DFT results

Compound; Space group; Functional; Average volume per atom [A^3/atom]
TiCdN2; Pna2_1; PET-OMat-S+D3(BJ) (machine-learned potential); 13.9
ZrY2N3; P-3m1; DFT-PBEsol; 13.3
ZnAu3Y4; P4/mmm; DFT-PBEsol; 22.2
InAg6Ni3Sb; Cm; HSEsol; 15.7
SbSe2; R-3m; rVV10; 27.4
Al4Sc2As5Se; C2; DFT-PBEsol; 19.0
PbGaZn4Ag2Ba2; C2; DFT (r2SCAN); 24.0
Ag5Cu2; C2/m; PET-OMAD-S (machine-learned potential); 15.1